Simulation summary

Calculations on ordered Ge$_{0.5}$Si$_{0.5}$O$_2$ (#65) (biaxially strained by +2.4% in the (001) plane, cell otherwise fixed) with PET-OMAD-S (machine-learned potential) yield an elastic strain energy of 14.95 meV atom⁻¹ and an average in-plane normal stress (+ tensile, − compressive) of 10.67 GPa. Calculations on a 2D form of HfS$_3$SeSn (-1% uniaxial strain along the shortest lattice vector) with CHGNet 0.3.0 (machine-learned potential) yield an elastic strain energy of 0.296 meV atom⁻¹ and a uniaxial stress (tension positive) of -0.240 N/m. With SevenNet-0 (machine-learned potential), we obtain for EuPbSeTe (#160) (+1.5% (0001) biaxial strain) an elastic strain energy of 2.499 meV atom⁻¹ and an average in-plane normal stress (+ tensile, − compressive) of 0.822 GPa. With PBE+D3(BJ), we obtain for ScSe$_2$TaTe$_2$ (#156) (ε_[11$\bar{2}$0] = +2%, uniaxial) an elastic strain energy of 1.560 meV atom⁻¹ and a uniaxial tensile stress (negative in compression) of 1.028 GPa. Calculations on AsBrCuGa (#24) (ε_[100] = -1.5%, uniaxial) with PW91 yield an elastic strain energy of 1.009 meV atom⁻¹ and a uniaxial tensile stress (negative in compression) of -0.477 GPa. Calculations on Nb$_4$VC$_5$ (niobium vanadium carbide) (#166) (+1% (11$\bar{2}$0) biaxial strain) with MACE-MPA-0 (machine-learned potential) yield an elastic strain energy of 3.924 meV atom⁻¹ and an average in-plane normal stress (+ tensile, − compressive) of 5.653 GPa. With LDA, we obtain for chalcopyrite CuInSe2 (I-42d) (+1.6% biaxial strain in the (100) plane) an elastic strain energy of 2.206 meV atom⁻¹ and an average in-plane normal stress (+ tensile, − compressive) of 0.915 GPa. Calculations on ordered In$_{0.5}$Ga$_{0.5}$N (#156) (ε_[0001] = +0.5%, uniaxial) with GFN1-xTB (tight binding) yield an elastic strain energy of 0.155 meV atom⁻¹ and a uniaxial tensile stress (negative in compression) of 0.686 GPa. With GGA-PBEsol, we obtain for NaAgH2O2 (P21212) (+3% uniaxial strain along [100], other dimensions held) an elastic strain energy of 1.081 meV atom⁻¹ and a uniaxial tensile stress (negative in compression) of 1.489 GPa. With MEAM (force field), we obtain for the Fe-Co compound FeCo$_3$ (#65) (biaxially strained by +2.4% in the (001) plane, cell otherwise fixed) an elastic strain energy of 17.87 meV atom⁻¹ and an average in-plane normal stress (+ tensile, − compressive) of 10.67 GPa. Calculations on PdPtGeSi (Pm) (-1% biaxial strain in the (001) plane) with PET-OMAD-S (machine-learned potential) yield an elastic strain energy of 2.065 meV atom⁻¹ and an average in-plane normal stress (+ tensile, − compressive) of -2.152 GPa. Calculations on ordered Sn$_{0.25}$Si$_{0.75}$O$_2$ (#12) (biaxially strained by +2% in the (010) plane, cell otherwise fixed) with rigid-ion Morse (force field) yield an elastic strain energy of 13.16 meV atom⁻¹ and an average in-plane normal stress (+ tensile, − compressive) of 10.78 GPa. With PET-OMAD-S (machine-learned potential), we obtain for CdIn$_2$Mg$_2$O$_8$Si (#8) (+1.6% (001) biaxial strain) an elastic strain energy of 4.003 meV atom⁻¹ and an average in-plane normal stress (+ tensile, − compressive) of 3.358 GPa. Calculations on In5P2As3 (Imm2) (-0.75% biaxial strain in the (010) plane) with GFN1-xTB (tight binding) yield an elastic strain energy of 0.823 meV atom⁻¹ and an average in-plane normal stress (+ tensile, − compressive) of -0.636 GPa. With GGA-PBEsol, we obtain for Ba$_2$TiNbS$_6$ (barium titanium niobium sulfide) (#164) (ε_[1$\bar{1}$00] = -0.8%, uniaxial) an elastic strain energy of 0.411 meV atom⁻¹ and a uniaxial tensile stress (negative in compression) of -0.635 GPa. With Stillinger-Weber (force field), we obtain for ordered Cd$_{0.5}$Zn$_{0.5}$S (#156) (-3% (11$\bar{2}$0) biaxial strain) an elastic strain energy of 20.01 meV atom⁻¹ and an average in-plane normal stress (+ tensile, − compressive) of -4.987 GPa.